Simulation summary

compound; space group; system; theory; work function [eV]
TaZnAl; Cmcm; (100) surface; DFT (r2SCAN); 4.53